substitutional Be on the Nb site in amorphous NbN, unweighted average over sites / RPBE on r2SCAN geometries (remark: not checked against measurements; a learned potential made the glass; some hops differ from the host atom's; only 1 site gave a value; sites were chosen for an easy hop of the host's atom) / impurity–vacancy binding energy with a neighboring V_Nb (positive values mean attraction): -0.48 eV / activation energy offset from niobium self-diffusion by vacancy hopping (migration energy difference minus vacancy binding energy): -1.16 eV